{"formula": "intermetallic ScIrGa", "sg": "Pnma, #62", "case": "Zn_Ga, 1/8 substitution", "xc": "r2SCAN", "length of lattice vector a [Å]": 6.389, "b-axis length [Å]": 4.234, "lattice parameter c [Å]": 7.518, "mean distance between the dopant and its 4 nearest neighbours [Å]": 2.572, "volumetric strain based on volume per atom [%]": -0.060}
{"formula": "intermetallic Nb2VAu", "sg": "P4/mmm, #123", "case": "Ta_Nb, with 6.25% tantalum", "xc": "r2SCAN", "length of lattice vector a [Å]": 3.238, "lattice parameter c [Å]": 6.376, "mean distance between the dopant and its 14 nearest neighbours [Å]": 2.970, "volumetric strain based on volume per atom [%]": -0.024}
{"formula": "W3Te4 (tungsten telluride)", "case": "(10-11) surface slab, with a thickness of about 14 Å", "xc": "PBEsol", "length of lattice vector a [Å]": 7.043, "b-axis length [Å]": 7.043, "mean nearest-neighbour distance [Å]": 2.700, "thickness between the outermost atoms [Å]": 12.42}
{"formula": "intermetallic Sc2RhGa3", "sg": "P63/mmc, #194", "case": "Zn_Ga, 1/18 substitution", "xc": "r2SCAN", "length of lattice vector a [Å]": 5.245, "lattice parameter c [Å]": 8.358, "mean distance between the dopant and its 12 nearest neighbours [Å]": 2.817, "volumetric strain based on volume per atom [%]": -0.188}
{"formula": "Cd1 Pb5 Se3 Te3", "sg": "P3m1, #156", "xc": "r2SCAN", "length of lattice vector a [Å]": 4.434, "lattice parameter c [Å]": 21.73}
{"formula": "intermetallic Ag5Cu3", "sg": "R-3m, #166", "case": "Pd_Ag (site 2 of 3), 1/20 substitution", "xc": "r2SCAN", "length of lattice vector a [Å]": 2.807, "lattice parameter c [Å]": 53.31, "mean distance between the dopant and its 12 nearest neighbours [Å]": 2.850, "volumetric strain based on volume per atom [%]": -0.599}
{"formula": "As2 Ba2 N1 Ni2", "sg": "P-1, #2", "xc": "r2SCAN", "length of lattice vector a [Å]": 4.081, "b-axis length [Å]": 6.291, "lattice parameter c [Å]": 6.623, "density [g/cm³]": 6.261, "mean nearest-neighbour distance [Å]": 2.254, "mean Ni NN distance [Å]": 1.791}
{"formula": "Nb5Fe", "sg": "P4/mmm", "case": "Ni substituting for Fe, 1 in 4", "xc": "PBEsol", "length of lattice vector a [Å]": 3.207, "lattice parameter c [Å]": 9.522, "mean distance between the dopant and its 8 nearest neighbours [Å]": 2.708, "volumetric strain based on volume per atom [%]": 0.091}
{"formula": "Nb4CoP (niobium cobalt phosphide)", "sg": "P4/mcc, #124", "case": "As_P, 1/4 substitution", "xc": "r2SCAN", "length of lattice vector a [Å]": 6.142, "lattice parameter c [Å]": 5.015, "mean distance between the dopant and its 10 nearest neighbours [Å]": 2.665, "volumetric strain based on volume per atom [%]": 1.191}
{"formula": "ordered Sr0.5Ca0.5Si2", "sg": "I-4m2, #119", "xc": "r2SCAN", "length of lattice vector a [Å]": 4.358, "lattice parameter c [Å]": 13.66}
{"formula": "Sr2TiTaO6 (strontium titanium tantalum oxide)", "sg": "Fm-3m, #225", "case": "Sc_Sr, 1/8 substitution", "xc": "r2SCAN", "length of lattice vector a [Å]": 7.929, "volumetric strain based on volume per atom [%]": -0.775}
{"formula": "intermetallic ScCu5", "sg": "P6/mmm, #191", "case": "Zn_Cu (6-fold site), 1/30 substitution", "xc": "r2SCAN", "length of lattice vector a [Å]": 4.857, "lattice parameter c [Å]": 4.035, "mean distance between the dopant and its 6 nearest neighbours [Å]": 2.474, "volumetric strain based on volume per atom [%]": 0.525}
{"formula": "TiCu3", "sg": "P63/mmc", "xc": "r2SCAN", "length of lattice vector a [Å]": 5.315, "lattice parameter c [Å]": 4.181}
{"formula": "HfTa4Nb2C7", "sg": "C2/m", "xc": "r2SCAN", "length of lattice vector a [Å]": 13.85, "b-axis length [Å]": 3.173, "lattice parameter c [Å]": 7.784}
{"formula": "intermetallic Nb2RhCo2", "sg": "P4/mbm, #127", "xc": "r2SCAN", "length of lattice vector a [Å]": 6.794, "lattice parameter c [Å]": 3.002}
{"formula": "As1 Cd1 P1 Si1", "sg": "I212121, #24", "case": "Bi_As, with 6.25% bismuth", "xc": "HSE06", "length of lattice vector a [Å]": 5.773, "b-axis length [Å]": 5.868, "lattice parameter c [Å]": 10.77, "mean distance between the dopant and its 4 nearest neighbours [Å]": 2.699, "volumetric strain based on volume per atom [%]": 1.021}
{"formula": "Zn2GeSiAs4", "sg": "I-4", "xc": "PBEsol", "length of lattice vector a [Å]": 5.628, "lattice parameter c [Å]": 11.06, "density [g/cm³]": 5.033, "mean nearest-neighbour distance [Å]": 2.398, "average distance from Zn to its 4 nearest neighbors [Å]": 2.439}
{"formula": "Fe3Ge (iron germanide)", "sg": "Cmcm, #63", "xc": "PBEsol", "length of lattice vector a [Å]": 5.077, "b-axis length [Å]": 8.793, "lattice parameter c [Å]": 4.160, "density [g/cm³]": 8.588, "mean nearest-neighbour distance [Å]": 2.493, "average distance from Ge to its 12 nearest neighbors [Å]": 2.552}
{"formula": "hexagonal palladium monotelluride", "case": "P_Pd, 1/16 substitution", "xc": "r2SCAN", "length of lattice vector a [Å]": 4.192, "lattice parameter c [Å]": 5.764, "mean distance between the dopant and its 8 nearest neighbours [Å]": 2.893, "volumetric strain based on volume per atom [%]": 0.933}
{"formula": "intermetallic V5Mn6Al", "sg": "Immm, #71", "xc": "r2SCAN", "remark": "doubtful", "length of lattice vector a [Å]": 4.223, "b-axis length [Å]": 5.973, "lattice parameter c [Å]": 12.67}
{"formula": "Hf2NbGe2 (hafnium niobium germanide)", "sg": "P4/mbm, #127", "xc": "r2SCAN", "length of lattice vector a [Å]": 6.928, "lattice parameter c [Å]": 3.753, "density [g/cm³]": 10.97, "mean nearest-neighbour distance [Å]": 2.637, "average distance from Nb to its 4 nearest neighbors [Å]": 2.718}
{"formula": "intermetallic BaMg2InGa", "sg": "I4mm, #107", "xc": "r2SCAN", "length of lattice vector a [Å]": 4.794, "lattice parameter c [Å]": 12.11}
{"formula": "intermetallic MnNi6Zn", "sg": "P4/mmm, #123", "case": "In_Zn, 1/4 substitution", "xc": "PBEsol", "length of lattice vector a [Å]": 5.003, "lattice parameter c [Å]": 3.516, "mean distance between the dopant and its 12 nearest neighbours [Å]": 2.562, "volumetric strain based on volume per atom [%]": 1.919}
{"formula": "intermetallic LaYBi", "sg": "I4/mmm, #139", "case": "Sr_La, 1/10 substitution", "xc": "r2SCAN", "length of lattice vector a [Å]": 4.562, "lattice parameter c [Å]": 17.99, "mean distance between the dopant and its 8 nearest neighbours [Å]": 3.413, "volumetric strain based on volume per atom [%]": 0.544}
{"formula": "ordered ZnS0.5Se0.375Te0.125", "sg": "P3m1, #156", "xc": "r2SCAN", "length of lattice vector a [Å]": 3.948, "lattice parameter c [Å]": 25.84}
{"formula": "intermetallic YCuPb", "case": "(10-10) surface slab, with a thickness of about 8 Å", "xc": "PBEsol", "length of lattice vector a [Å]": 4.547, "b-axis length [Å]": 7.273, "mean nearest-neighbour distance [Å]": 2.766, "thickness between the outermost atoms [Å]": 6.946}
{"formula": "intermetallic CrPt4Cu3", "sg": "C2/m, #12", "case": "Pd_Cu (next to 4 Cr and 8 Pt), 1/12 substitution", "xc": "PBEsol", "length of lattice vector a [Å]": 5.459, "b-axis length [Å]": 5.459, "lattice parameter c [Å]": 7.726, "mean distance between the dopant and its 12 nearest neighbours [Å]": 2.692, "volumetric strain based on volume per atom [%]": 0.675}
{"formula": "Na2TlNbO4 (sodium thallium niobium oxide)", "sg": "I-42m, #121", "xc": "r2SCAN", "length of lattice vector a [Å]": 5.881, "lattice parameter c [Å]": 7.599}
{"formula": "Co4 Ge2 Hf3 Si2", "sg": "C2/m, #12", "xc": "r2SCAN", "length of lattice vector a [Å]": 7.483, "b-axis length [Å]": 12.72, "lattice parameter c [Å]": 3.742}
{"formula": "Ti2VO6 (titanium vanadium oxide)", "sg": "Pnnm, #58", "xc": "HSE06", "length of lattice vector a [Å]": 4.670, "b-axis length [Å]": 4.943, "lattice parameter c [Å]": 8.356, "density [g/cm³]": 4.179, "mean nearest-neighbour distance [Å]": 1.844, "smallest interatomic separation [Å]": 1.798}
{"formula": "Ca2MgPt4Al3", "sg": "P-4m2", "xc": "r2SCAN", "length of lattice vector a [Å]": 4.175, "lattice parameter c [Å]": 10.82}
{"formula": "MgCu4In", "sg": "F-43m", "case": "Ag substituting for Cu, 1 in 16", "xc": "r2SCAN", "length of lattice vector a [Å]": 7.039, "mean distance between the dopant and its 6 nearest neighbours [Å]": 2.579, "volumetric strain based on volume per atom [%]": 2.252}